Computed values

Mn5NiS8 (space group No. 216)
functional: r2SCAN
plasma frequency: 1.96 eV
rms electron group velocity at EF: 2.99 ×10⁵ m/s
ρ0λ product: 41.6 ×10⁻¹⁶ Ω m²
spin polarization P of the electric current: 100 %

Cr3Se4 (space group P-3m1)
functional: r²SCAN+rVV10
plasma frequency: 1.49 eV
rms electron group velocity at EF: 2.27 ×10⁵ m/s
ρ0λ product: 55.6 ×10⁻¹⁶ Ω m²
minimum plasma frequency: 1.02 eV
largest principal plasma frequency: 1.68 eV
best-axis ρλ: 45.1 ×10⁻¹⁶ Ω m²

GaSnZr6 (space group No. 200)
functional: r2SCAN
plasma frequency: 3.60 eV
rms electron group velocity at EF: 3.55 ×10⁵ m/s
ρ0λ product: 14.1 ×10⁻¹⁶ Ω m²
spin polarization P of the electric current: 24 %

CoFe2Sc6 (space group No. 71)
functional: r2SCAN
plasma frequency: 1.52 eV
rms electron group velocity at EF: 1.53 ×10⁵ m/s
ρ0λ product: 36.5 ×10⁻¹⁶ Ω m²
minimum plasma frequency: 1.38 eV
largest principal plasma frequency: 1.64 eV
best-axis ρλ: 31.7 ×10⁻¹⁶ Ω m²

SrNiIr2Ga4 (space group R-3m)
functional: r2SCAN
plasma frequency: 4.62 eV
rms electron group velocity at EF: 6.03 ×10⁵ m/s
ρ0λ product: 16.2 ×10⁻¹⁶ Ω m²
minimum plasma frequency: 1.89 eV
largest principal plasma frequency: 5.50 eV
best-axis ρλ: 12.2 ×10⁻¹⁶ Ω m²

Co5Ir2 (space group No. 12)
functional: r2SCAN
plasma frequency: 5.46 eV
rms electron group velocity at EF: 4.27 ×10⁵ m/s
ρ0λ product: 8.07 ×10⁻¹⁶ Ω m²
minimum plasma frequency: 4.99 eV
largest principal plasma frequency: 5.69 eV
best-axis ρλ: 7.31 ×10⁻¹⁶ Ω m²

LaNi4P2 (space group No. 136)
functional: r2SCAN
plasma frequency: 2.62 eV
rms electron group velocity at EF: 2.05 ×10⁵ m/s
ρ0λ product: 16.7 ×10⁻¹⁶ Ω m²
minimum plasma frequency: 2.44 eV
largest principal plasma frequency: 2.95 eV
best-axis ρλ: 15.3 ×10⁻¹⁶ Ω m²

MnAuGa (space group Immm)
functional: r2SCAN
plasma frequency: 4.12 eV
rms electron group velocity at EF: 6.56 ×10⁵ m/s
ρ0λ product: 20.6 ×10⁻¹⁶ Ω m²
minimum plasma frequency: 3.30 eV
largest principal plasma frequency: 5.23 eV
best-axis ρλ: 13.9 ×10⁻¹⁶ Ω m²

Ag2GeTe3 (space group No. 44)
functional: r²SCAN+rVV10
plasma frequency: 1.27 eV
rms electron group velocity at EF: 3.40 ×10⁵ m/s
ρ0λ product: 112 ×10⁻¹⁶ Ω m²
minimum plasma frequency: 0.90 eV
largest principal plasma frequency: 1.63 eV
best-axis ρλ: 78.1 ×10⁻¹⁶ Ω m²

CuLa4Ni3 (space group No. 25)
functional: r2SCAN
plasma frequency: 3.92 eV
rms electron group velocity at EF: 3.91 ×10⁵ m/s
ρ0λ product: 13.4 ×10⁻¹⁶ Ω m²
minimum plasma frequency: 3.06 eV
largest principal plasma frequency: 4.62 eV
best-axis ρλ: 9.52 ×10⁻¹⁶ Ω m²

Al17La2 (space group No. 166)
functional: r2SCAN
plasma frequency: 5.10 eV
rms electron group velocity at EF: 6.21 ×10⁵ m/s
ρ0λ product: 12.6 ×10⁻¹⁶ Ω m²
minimum plasma frequency: 5.02 eV
largest principal plasma frequency: 5.27 eV
best-axis ρλ: 11.5 ×10⁻¹⁶ Ω m²

RuIr3O8 (space group Immm)
functional: r2SCAN
plasma frequency: 3.01 eV
rms electron group velocity at EF: 2.95 ×10⁵ m/s
ρ0λ product: 17.5 ×10⁻¹⁶ Ω m²
minimum plasma frequency: 2.58 eV
largest principal plasma frequency: 3.32 eV
best-axis ρλ: 16.3 ×10⁻¹⁶ Ω m²

Li2Sr3 (space group No. 136)
functional: r2SCAN
plasma frequency: 2.39 eV
rms electron group velocity at EF: 3.57 ×10⁵ m/s
ρ0λ product: 33.6 ×10⁻¹⁶ Ω m²
minimum plasma frequency: 2.36 eV
largest principal plasma frequency: 2.45 eV
best-axis ρλ: 31.3 ×10⁻¹⁶ Ω m²

Al5RhSr (space group No. 123)
functional: r2SCAN
plasma frequency: 4.78 eV
rms electron group velocity at EF: 7.62 ×10⁵ m/s
ρ0λ product: 17.0 ×10⁻¹⁶ Ω m²
minimum plasma frequency: 3.74 eV
largest principal plasma frequency: 5.23 eV
best-axis ρλ: 14.1 ×10⁻¹⁶ Ω m²

AlIr2SiSr2 (space group No. 99)
functional: r2SCAN
plasma frequency: 3.26 eV
rms electron group velocity at EF: 4.56 ×10⁵ m/s
ρ0λ product: 21.7 ×10⁻¹⁶ Ω m²
minimum plasma frequency: 3.23 eV
largest principal plasma frequency: 3.32 eV
best-axis ρλ: 21.6 ×10⁻¹⁶ Ω m²

OsTc (space group No. 187)
functional: r2SCAN
plasma frequency: 7.80 eV
rms electron group velocity at EF: 6.85 ×10⁵ m/s
ρ0λ product: 5.67 ×10⁻¹⁶ Ω m²
minimum plasma frequency: 7.49 eV
largest principal plasma frequency: 8.40 eV
best-axis ρλ: 4.86 ×10⁻¹⁶ Ω m²

BaPt3AuGa (space group P-6m2)
functional: r2SCAN
plasma frequency: 4.48 eV
rms electron group velocity at EF: 6.94 ×10⁵ m/s
ρ0λ product: 17.8 ×10⁻¹⁶ Ω m²
minimum plasma frequency: 3.13 eV
largest principal plasma frequency: 6.38 eV
best-axis ρλ: 9.72 ×10⁻¹⁶ Ω m²

FeCo2AuN (space group P4/mmm)
functional: r2SCAN
plasma frequency: 3.65 eV
rms electron group velocity at EF: 3.23 ×10⁵ m/s
ρ0λ product: 14.0 ×10⁻¹⁶ Ω m²
minimum plasma frequency: 3.47 eV
largest principal plasma frequency: 3.99 eV
best-axis ρλ: 10.5 ×10⁻¹⁶ Ω m²

Au4Mg2SrZn (space group No. 166)
functional: r2SCAN
plasma frequency: 4.86 eV
rms electron group velocity at EF: 7.97 ×10⁵ m/s
ρ0λ product: 17.9 ×10⁻¹⁶ Ω m²
minimum plasma frequency: 3.35 eV
largest principal plasma frequency: 5.46 eV
best-axis ρλ: 14.7 ×10⁻¹⁶ Ω m²

Ca6NSeSn2 (space group No. 225)
functional: r²SCAN+rVV10
plasma frequency: 2.57 eV
rms electron group velocity at EF: 3.32 ×10⁵ m/s
ρ0λ product: 29.9 ×10⁻¹⁶ Ω m²

Al3Hf4N3Ti2 (space group No. 15)
functional: r2SCAN
plasma frequency: 3.19 eV
rms electron group velocity at EF: 3.97 ×10⁵ m/s
ρ0λ product: 20.6 ×10⁻¹⁶ Ω m²
minimum plasma frequency: 2.58 eV
largest principal plasma frequency: 3.48 eV
best-axis ρλ: 18.4 ×10⁻¹⁶ Ω m²

IrRhSc4 (space group No. 15)
functional: r2SCAN
plasma frequency: 2.24 eV
rms electron group velocity at EF: 2.14 ×10⁵ m/s
ρ0λ product: 23.0 ×10⁻¹⁶ Ω m²
minimum plasma frequency: 1.83 eV
largest principal plasma frequency: 2.86 eV
best-axis ρλ: 15.3 ×10⁻¹⁶ Ω m²

AgGaMg (space group No. 187)
functional: r2SCAN
plasma frequency: 7.07 eV
rms electron group velocity at EF: 11.0 ×10⁵ m/s
ρ0λ product: 11.4 ×10⁻¹⁶ Ω m²
minimum plasma frequency: 6.67 eV
largest principal plasma frequency: 7.81 eV
best-axis ρλ: 9.45 ×10⁻¹⁶ Ω m²

beta-MoB2 (space group R-3m)
functional: r2SCAN
plasma frequency: 6.27 eV
rms electron group velocity at EF: 6.76 ×10⁵ m/s
ρ0λ product: 8.89 ×10⁻¹⁶ Ω m²
minimum plasma frequency: 5.55 eV
largest principal plasma frequency: 7.52 eV
best-axis ρλ: 6.87 ×10⁻¹⁶ Ω m²